rock-salt CaSe (Fm-3m), holes / HSE06 + spin-orbit coupling / Seebeck coefficient at 900 K (doping 1e+18 per cm³) 629 μV/K / Seebeck coefficient at 900 K (doping 1e+19 per cm³) 432 μV/K / Seebeck coefficient at 900 K (doping 1e+20 per cm³) 240 μV/K / Seebeck coefficient at 900 K (doping 1e+21 per cm³) 98 μV/K
Ag5(BF4)2F4 (P-1) / r²SCAN and HSE06 / highest polar longitudinal frequency 1112 cm-1